First-principles data

Crystal	Symmetry	System	Theory	Remark	Formation enthalpy [eV]
triclinic Sn<sub>8</sub>Si<sub>7</sub>C	#1	neutral tin vacancy (V<sub>Sn</sub>) (site 2 of 8), 32-atom supercell, elemental reference states	r2SCAN	-	1.64
tetragonal MgNiSi	#129	neutral silicon on the magnesium site (Si<sub>Mg</sub>), 48-atom supercell, elemental reference states	LDA	doubtful: it includes the strain energy of another functional's geometry	0.86
tetragonal SrIrGe<sub>3</sub>	#107	neutral iridium vacancy (V<sub>Ir</sub>), 25-atom supercell, elemental reference states	BEEF-vdW	doubtful: it includes the strain energy of another functional's geometry	1.85
orthorhombic Ti<sub>3</sub>CrN<sub>4</sub>	#47	neutral titanium vacancy (V<sub>Ti</sub>) (site 1 of 2), 32-atom supercell, elemental reference states	PET-OMat-S (machine-learned potential)	-	3.31